{"formula": "Cr4SnS8", "sg": "F-43m, #216", "case": "(001) facet, 15.0 Å thick layer", "xc": "r²SCAN", "mean NN distance [Å]": 2.367, "slab thickness between the outermost nuclei [Å]": 12.99, "shortest interatomic distance [Å]": 2.278}
{"formula": "LaFeCN", "sg": "P4/nmm, #129", "xc": "GGA-PBEsol", "B_0 [GPa]": 201}
{"formula": "delafossite cuprous aluminate", "sg": "R-3m, #166", "xc": "vdW-DF2", "computed largest gap near E_F [eV]": 2.210, "computed E_gap (HOMO-LUMO) [eV]": 2.210}
{"formula": "LiCN4H2O", "sg": "P-1, #2", "case": "free-standing 2D crystal, 2-layer stack", "xc": "r2SCAN+D3(BJ)", "energy of cleavage [J/m^2]": 0.71}
{"formula": "TiIrCoAl", "sg": "P4mm, #99", "case": "Cu-for-Ir substitution, 1/8 substitution", "xc": "GGA-PBEsol", "ΔE_sub [eV]": 1.20}
{"formula": "kesterite-type copper zinc germanium sulfide", "case": "Ir-for-Zn substitution, 1/4 substitution", "xc": "r²SCAN", "total spin moment m_s of the cell [μ_B]": 3, "max. atomic spin moment m_s [μ_B]": 1.456}
{"formula": "CuAl2-type Ta2Ni", "sg": "I4/mcm", "case": "(100) surface, 12.3 Å film", "xc": "WC", "work function [eV]": 3.26}
{"formula": "TaCu2", "sg": "P6/mmm, #191", "case": "(11-20) facet, 8.4 Å thick layer", "xc": "r²SCAN", "E_surf [J/m^2]": 2.45}